DFT results

Calculations on TiH2(101) [I4/mmm] on Ca4Bi2O(001) [I4/mmm] with r2SCAN+rVV10 with HSE06 band edges (remark: this method failed a lab check: a barrier's change between two metals on one substrate) yield an n-type barrier height of 0.54 eV and a p-type barrier height of 0.38 eV.
Calculations on 1L-MoSe2 in contact with graphite with r2SCAN+rVV10 with HSE06 band edges (remark: this method failed a lab check: a barrier's change between two contacts, against spectra) yield an n-type barrier height of 0.693 eV and a p-type barrier height of 1.112 eV.
Calculations on PrMg2(100) [Fd-3m] on BaO2(001) [I4/mmm] with r2SCAN+rVV10 with HSE06 band edges (remark: this method failed a lab check: a barrier's change between two metals on one substrate; 4f levels left out) yield an n-type barrier height of 0.72 eV and a p-type barrier height of 3.13 eV.
With r2SCAN+rVV10 with HSE06 band edges, we obtain for Ir(111) in contact with GaN(11−20) an n-type barrier height of 1.51 eV. In experiments on Ir on GaN, the Schottky barrier for electrons is 0.69 eV.